| formula | symmetry | case | functional | remark | result |
|---|---|---|---|---|---|
| β-Si3N4 | P63/m | O on N's site, on the N site with 3 Si neighbours at a mean 1.74 Å, net spin 1 μB at charge -2 and 0 μB at charge -3, in a metastable form at charge -3 | DD-r2SCAN | it has rearranged away from the named sites; one charge is never the lowest (negative U); such values missed their lab check | relaxation energy (charge -2, from the geometry of charge -3) 1.20 eV; Huang Rhys factor (charge -2, from the geometry of charge -3) 22; effective phonon energy (charge -2, along the -2/-3 configuration coordinate) 49 meV; relaxation energy (charge -3, from the geometry of charge -2) 1.23 eV; Huang Rhys factor (charge -3, from the geometry of charge -2) 19; effective phonon energy (charge -3, along the -2/-3 configuration coordinate) 57 meV |
| GaN | - | Ti_Ga, total magnetic moment 0 μB for q = +1 and 1 μB for q = 0 | r²SCAN | one charge would lose its carrier to a band; from an extrapolated curve; such values missed their lab check | relaxation energy (charge 0, from the geometry of charge +1) 0.48 eV; Huang Rhys factor (charge 0, from the geometry of charge +1) 7.8 |